Computed values

| Crystal | Symmetry | Case | Functional | Result |
|---|---|---|---|---|
| hexagonal YSeH(11-20) surface | P-6m2 | 5.7 Å film | GGA-PBEsol | E_surf 1.3 J m⁻² |
| monoclinic Ge6Si | C2/m | point defect Sb_Ge (site 3 of 6), 1 in 36 | r²SCAN | cell length a 6.968 Å; b-axis length 4.013 Å; unit-cell parameter c 22.94 Å; average bond length at the dopant site (4 nearest neighbors) 2.635 Å; change in average atomic volume 1.857 % |
| monoclinic NbMoS4 | Cm | nanosheet, 1 layer | DFT-LDA | DOS within ~0.2 eV of EF 0.502 states/eV per atom |
| orthorhombic Si2CGe(1 1 0) surface | Pmc2_1 | 15.1 Å film | GGA-PBE | E_vac − E_VBM 4.9 eV |